hydroxylated monoclinic ZrO2 (-111) facet with 4.5 μ-OH groups per nm², surface Zr atom (bonded to 6 O, and to Br of the adsorbate; 1.7 Å below the adsorbate-free surface's top heavy atom) beside reacted HBr (split into Br (on Zr) and H (on O)), coverage 0.75 × 10¹⁴ cm⁻² by HSE06 ΔSCF on r²SCAN+rVV10 geometries (remark: its lab check passed, but had no case like this; other products may be lower; less sure for a transition metal in a compound) -> ΔE_B(Zr 3d5/2) relative to the substrate line 0.09 eV
OH-terminated amorphous HfO2 (6.7 OH nm⁻²), Zr atom (bonded to 4 N, and to O of the surface) of intact adsorbed Zr(NMe2)4, coverage 0.84 × 10¹⁴ cm⁻² by PBEsol ΔSCF on r²SCAN+rVV10 geometries (remark: not checked against measurements; one small patch, and a learned potential made the glass; at best metastable, as a reacted form is lower; a bond of the surface opens; less sure for a transition metal in a compound) -> core-level Zr 3d5/2 binding-energy shift (relative to Zr bonded to 4 N in gaseous Zr(NMe2)4) -0.09 eV
hydroxylated α-cristobalite SiO2(101) (single silanols, 4.9 OH/nm²), Zr atom (in C6H20HfN3O3Zr; bonded to 3 O, and to 2 O of the surface) of the adsorbed product of the step Zr-O-H* + Hf(NMe2)4 → Zr-O-Hf(NMe2)3* + HNMe2 (earlier: ZrCl4 binds at O-H and loses Cl as HCl, then H2O replaces the grafted group's Cl with OH, releasing HCl (three times)), coverage 0.61 × 10¹⁴ cm⁻² by PBEsol ΔSCF on r²SCAN+rVV10 geometries (remark: not checked against measurements; the product may have lower forms; less sure, as electrons probably drifted into a level that the hole pulls down; less sure for a transition metal in a compound) -> Zr 3d5/2 core-level shift with respect to Zr bound to 4 Cl atoms in gaseous ZrCl4 -1.57 eV